Compound, Space group, Case, experimental value, Functional, Calculated VBM–CBM gap [eV]
Zr5Ga3 (101) surface, "I4/mcm, no. 140", 11.9 Å thin film, "bulk Zr5Ga3 (D8_8 (Mn5Si3 type), P63/mcm): band gap 0 eV (a metal, no gap)", HSE06, 0.00
Mo4Te5Se2S, -, sheet, -, GW (G0W0@PBE), 1.89
ordered K0.6Na0.4I (010) surface, "Immm, no. 71", 6.8 Å thin film, -, HSE06, 4.87
CsClF2, C2/m, "(100) surface, 12.5 Å film", -, HISS+SOC, 6.65
Ti2Al (001) surface, "Pnma, no. 62", 12.6 Å thin film, -, HSE06, 0.00
V4AgGaC2, P-6m2, "(11-20) surface, 7.2 Å film", -, r2SCAN, 0.00
ZrRe2, P63/mmc, -, "band gap 0 eV (C14, a metal, no gap)", vdW-DF-C09, 0.00
FePd4 (110) surface, "I4/m, no. 87", 8.6 Å thin film, -, r2SCAN, 0.00
Cs3NbPo4, "I-43m, no. 217", -, -, HSE06, 1.73
ordered NaCdAs0.25P0.75, "P-43m, no. 215", -, -, LC-ωPBE, 5.17
delafossite AgInO2 (10-10) surface, "R-3m, no. 166", 4.7 Å thin film, "bulk AgInO2 (α, delafossite, R-3m): band gap 1.92 eV", r2SCAN, 0.00
KLi2Sb, -, "(010)-cut slab, ≈14-Å-thick layer with the outermost Li substituted by In, indices in the ordered crystal's lattice basis", -, GW (G0W0@PBE), 1.57